When a sheet of SnGeBi4Te8 (Cm) (1 layer) is calculated with PBE0@PBE (remark: doubtful), the CBM depth below vacuum is 4.47 eV.